{"formula": "SrCa₃S₄", "sg": "P4/mmm", "case": "[110] axis strained uniaxially by -0.75%", "xc": "HSE06", "remark": "without LO-TO splitting", "maximum zone-center phonon frequency (no LO-TO splitting) [cm⁻¹]": 289}
{"formula": "YCo₂Ge₂", "sg": "Fmmm", "xc": "PET-OMat-S (machine-learned potential)", "mean atomic volume [Å³/atom]": 15.9}
{"formula": "Mg₃Hg₂Se₅", "sg": "I-4m2", "xc": "PET-MAD-S 1.6 (machine-learned potential)", "Hill-averaged shear modulus G_H [GPa]": 16.08, "Young's modulus (Voigt–Reuss–Hill average) [GPa]": 43.30, "elastic constant C11 [GPa]": 72.21, "elastic constant C12 [GPa]": 27.82, "elastic constant C13 [GPa]": 41.32, "elastic constant C33 [GPa]": 57.66}
{"formula": "AlGaN₂", "sg": "P4/nmm", "case": "superlattice with a 2 + 2 repeat", "xc": "HSE06+BSE", "BSE refractive index at 589 nm": 2.478}